## SnRb2H5F (I4mm, No. 107)
mBJ results
median energy of the optical transitions: 10.50 eV

## cadmium zirconate (CdZrO3) (R-3c, No. 167)
WC results
computed band gap: 2.42 eV

## double perovskite Ba2LiO6I
SevenNet-l3i5 (machine-learned potential) results
bulk modulus: 82 GPa

## YBiS (P4/nmm)
DFT-PBEsol results
bulk modulus: 72 GPa